First-principles data

According to r²SCAN, a bismuth-for-strontium substitution (Bi<sub>Sr</sub>) in tetragonal SrTiO<sub>3</sub> (I4/mcm, tetragonal) (12.5% Bi doping) has a unit-cell parameter a of 5.526 angstrom, a lattice parameter c of 7.862 angstrom and a volumetric strain based on volume per atom of 0.722 %.

At the LDA level, HgZn<sub>4</sub>S<sub>2</sub>Te<sub>3</sub> (Cm, monoclinic) shows a m<sub>e</sub>* of 0.06 m_0.

According to r²SCAN+D3(BJ)-ATM, the (100) facet of HfZrSn<sub>2</sub>S<sub>8</sub> (I-4m2, tetragonal) (8.3 Å slab) has a conduction band minimum below the vacuum level of 5.36 eV.

According to r²SCAN, the (010) surface of Ti6RuCu5 (Cmm2) (19.6 Å film) has a N(E) within ~0.2 eV of E<sub>F</sub> of 0.749 states/eV per atom.

According to EAM (force field), TiCu3AgAl (Amm2) has an atomic volume of 15.0 Å³/atom.

According to r²SCAN, a sulfur-for-oxygen substitution (S<sub>O</sub>) (3-fold site) in Y<sub>6</sub>BiO<sub>12</sub> (R-3, rhombohedral) (8.33% S doping) has a lattice parameter c of 9.639 angstrom, a mean distance between the dopant and its 3 nearest neighbours of 2.634 angstrom and a volumetric strain based on volume per atom of 5.855 %.

At the PET-MAD-S 1.6 (machine-learned potential) level, the (11-20) facet of SrLaIn (P6<sub>3</sub>/mmc, hexagonal) (11.2 Å slab) shows a specific surface energy of 0.76 J m-2.

At the GGA-PBEsol level, the (001) facet of rock-salt KBr (Fm-3m, cubic) (13.1 Å slab) shows a valence band maximum below the vacuum level of 6.02 eV. In experiments on KBr (Fm-3m), the ionisation energy is 8.37 eV (photoelectric threshold).

At the HSE level, the (10-11) surface of Li2CaAg2As2 (R-3m) (11.2 Å film) shows a valence band maximum below the vacuum level of 3.75 eV.

According to GGA-PBEsol, Ba2HfS2Se2 (I4/mmm) has a C<sub>33</sub> of 106.6 GPa, a C<sub>44</sub> of 18.99 GPa, a Poisson's ratio (Hill) of 0.282, a longitudinal wave velocity of the polycrystalline aggregate of 4.176 km/s, a transverse acoustic velocity v<sub>T</sub> in polycrystalline form of 2.301 km/s and a Debye temperature from elastic constants of 251.4 K.

According to r²SCAN, neutral antisite calcium on the bismuth sublattice (Ca<sub>Bi</sub>) in Ca<sub>5</sub>Si<sub>2</sub>Bi (Fmmm, orthorhombic) (32-atom cell, chemical potentials of the pure elements) has an energy of formation of 4.69 eV.

According to HSE, a (11-20) film of LaNiSi<sub>2</sub> (film thickness ~8 Å, plane indexed on the ordered lattice) has a N(E) within ~0.2 eV of E<sub>F</sub> of 0.250 states/eV per atom.

At the GW (G₀W₀@HSE06) level, Cs substituting for K in KNbO3 (Fd-3m) (1 in 8) shows a theoretical max. energy gap near E<sub>F</sub> of 4.523 eV and a theoretical electronic gap between occupied and empty levels of 4.523 eV.

According to r²SCAN+D3(BJ), a tantalum-for-tungsten substitution (Ta<sub>W</sub>) (site 2 of 2) in W<sub>2</sub>TiMoSe<sub>8</sub> (Cm, monoclinic) (1/4 substitution) has a N(E) within ~0.4 eV of E<sub>F</sub> of 0.424 states/eV per atom.

At the PET-OMat-S (machine-learned potential) level, the (110) surface of WIr5Al4 (P4/mmm) (8.2 Å film) shows a specific surface energy of 2.21 J m-2.

According to r²SCAN+D3(BJ)-ATM, the (100) facet of tetragonal Ba<sub>2</sub>YTaO<sub>6</sub> (8.9 Å slab) has a specific surface energy of 1.39 J m-2.

According to r²SCAN, an indium-for-tin substitution (In<sub>Sn</sub>) (next to 2 Ge and 2 Si) in Sn<sub>2</sub>GeSi<sub>9</sub> (P1, triclinic) (1/4 substitution) has a unit-cell parameter a of 3.930 angstrom, a b lattice parameter of 6.959 angstrom, a lattice parameter c of 10.60 angstrom, a mean distance between the dopant and its 4 nearest neighbours of 2.569 angstrom and a volumetric strain based on volume per atom of -0.147 %.

According to EAM (force field), NiPd3Al4Pb4 (P-43m) has an atomic volume of 23.1 Å³/atom.

At the r²SCAN level, P substituting for Te (site 1 of 2) in W3Se2Te4 (P-6m2) (1 in 16) (remark: doubtful: the moment doesn't fit the electron count, so bands are partly filled on this k-mesh) shows a net magnetic moment of the simulation cell (spin only) of 0.625 μ_B and a maximum local spin moment of 0.091 μ_B.

According to GGA-PBEsol, Cs<sub>2</sub>MnBr<sub>6</sub> (Fm-3m, cubic) has a maximum local spin moment of 2.957 μ_B.

At the GGA-PBEsol level, In<sub>5</sub>GaSb<sub>6</sub> (C2, monoclinic) shows an E<sub>form</sub> of -0.08 eV per atom.

At the GGA-PBEsol level, a neutral germanium vacancy defect (Vac<sub>Ge</sub>) (site 11 of 11) in Sn<sub>5</sub>Ge<sub>11</sub> (P1, triclinic) (supercell of 48 atoms) shows an avg. 1NN radial relaxation around the defect (+ outward, − inward) of -0.567 angstrom and a maximum change in position of a host atom of 0.590 angstrom.

At the HSE level, an arsenic-for-oxygen substitution (As<sub>O</sub>) in Mg<sub>2</sub>SiO<sub>4</sub> (Fd-3m, cubic) (1/16 substitution) (remark: doubtful) shows a theoretical max. energy gap near E<sub>F</sub> of 1.304 eV. Experiment gives undoped Mg2SiO4 (forsterite, Pnma) a band gap of 8.8 eV.

According to r²SCAN, a lead-for-antimony substitution (Pb<sub>Sb</sub>) in Ag<sub>2</sub>SnSbTe<sub>4</sub> (P2/m, monoclinic) (1/4 substitution) has an energy of substitution of -0.62 eV.

According to GGA-PBEsol, HfTiNiSi<sub>3</sub> (Amm2, orthorhombic) has a unit-cell parameter a of 3.573 angstrom, a b lattice parameter of 3.718 angstrom, a lattice parameter c of 13.17 angstrom, a mass per unit volume of 7.009 g/cm^3, an average distance from each atom to its closest neighbor of 2.514 angstrom and a shortest interatomic distance of 2.338 angstrom.

At the HISS level, the (110) surface of Pt3AuZn4 (P4/mmm) (6.0 Å film) (remark: doubtful) shows a N(E) within ~0.2 eV of E<sub>F</sub> of 0.253 states/eV per atom.

According to r²SCAN, Na2LiRhH6 (Fm-3m) has an E<sub>form</sub> of -0.43 eV per atom.

According to r²SCAN+D3(BJ), HfZrS2Se2 (Pm) has an atomic volume of 24.0 Å³/atom.

According to r²SCAN, a bismuth-for-gold substitution (Bi<sub>Au</sub>) in B11 TiAu (25% Bi doping) has a unit-cell parameter a of 3.430 angstrom, a lattice parameter c of 6.174 angstrom, a mean distance between the dopant and its 14 nearest neighbours of 3.093 angstrom and a volumetric strain based on volume per atom of 7.932 %.

At the r²SCAN level, the (100) facet of IrCo<sub>7</sub>Ni<sub>2</sub> (C2/m, monoclinic) (18.7 Å slab) shows a net spin moment of 1.49 μB/atom.

At the HSE level, a (10-10) film of BaCa<sub>3</sub>Pd (thickness t ≈ 14 Å (ordered-cell indices), Sr substitution at the outermost Ba sites) shows a N(E) within ~0.2 eV of E<sub>F</sub> of 0.632 states/eV per atom.

At the GGA-PBEsol level, the (11-20) surface of CdZn2S2Se (R3m) (5.9 Å film) shows a theoretical direct gap E<sub>g</sub>,dir of 2.174 eV.